DFT results

With hybrid DFT (HSE06), we obtain for rhombohedral SrBaPBr [R3m, no. 160] a ΔE_f of -1.75 eV per atom. Calculations on ZrFe2In5 [I4/mmm] with DFT-PBEsol yield a ΔE_f of 0.00 eV per atom. With r²SCAN+rVV10, we obtain for Pt5O8 [F-43m] (remark: doubtful: the gap is so narrow that the bands may be inverted) an electron band mass of 1.02 m_e. With HSE03, we obtain for monoclinic Cu₃Pt₂Co₂ [C2/m, no. 12] a calculated energy gap of 0.00 eV. With DFT-PBEsol, we obtain for monoclinic BiYSr₂O₂Te₃ [Cm, no. 8] (+2.4% biaxial strain in the (001) plane, other dimensions held) (remark: doubtful) a hole effective mass (harmonic mean over directions) of 0.595 m_e. With SevenNet-0 (machine-learned potential), we obtain for orthorhombic Al₆TiNi₃Pt₂ [Amm2, no. 38] (+2.25% uniaxial strain along [100]) (remark: doubtful: it relaxed to a cell whose proportions differ from the given one's by over 8%) a V/N of 13.7 Å³ per atom. With vdW-DF, we obtain for GaBr2I [C2/m] (on the lattice of ScBr2I) a calculated direct band gap of 1.492 eV. With mTASK, we obtain for monoclinic AlMg₂NaSeS₃ [Cm, no. 8] (+2% biaxial strain in the (010) plane) a calculated direct band gap of 6.046 eV.